| Compound | Space group | Case | Method | Remark | Highest zone-center phonon [cm-1] |
|---|---|---|---|---|---|
| Hf3Se4Te2 | C2/m | -1.5% biaxial strain in the (100) plane | rVV10 | without LO-TO splitting | 201 |